Calculated properties

a regular Si-Si bond with added H and Cl near the interface of SiO2 on Si(001) (model 2), 1.9 Å into the Si from interface 1
functional: HISS
remark: one site in one model; shallow levels aren't counted
stable charge across the gap of Si: 0.00 e